DFT (PBEsol) run on cubic gold [Im-3m], (110) face, 9.2 Å thin film finished: surface energy γ = 1.05 J/m^2; vs experiment: Au (Fm-3m): mean surface energy 1.4 J/m² (solid-vapor)
DFT (PBE) run on orthorhombic AgLiS [Cmcm], (100) face, 9.0 Å thin film (remark: doubtful: it includes the strain energy of another functional's geometry) finished: surface energy γ = 0.35 J/m^2
PET-OMat-S (machine-learned potential) run on MgZnSSe [P3m1], (11-20) surface, 8.1 Å film finished: surface energy γ = 0.39 J/m^2
DFT (LDA) run on RbAuO [I4/mmm], (110) surface, 14.0 Å film (remark: doubtful: it includes the strain energy of another functional's geometry) finished: surface energy γ = 0.35 J/m^2
PW91 run on K3P [P63/mmc], (0001) surface, 10.1 Å film (remark: doubtful: it includes the strain energy of another functional's geometry) finished: surface energy γ = 0.21 J/m^2
DFT (PBEsol) run on hcp cobalt, (0001) face, 15.9 Å thin film finished: surface energy γ = 2.53 J/m^2; vs experiment: Co (β (HCP), P63/mmc): mean surface energy 2.1 J/m²
r2SCAN+rVV10 run on monoclinic FeMoSi₂ [P2₁], (100) face, 13.9 Å thin film (remark: doubtful: it includes the strain energy of another functional's geometry) finished: surface energy γ = 2.92 J/m^2
DFT (r2SCAN) run on Ba3Al2Si2 [Immm], (010) surface, 12.8 Å film (remark: doubtful: it includes the strain energy of another functional's geometry) finished: surface energy γ = 0.82 J/m^2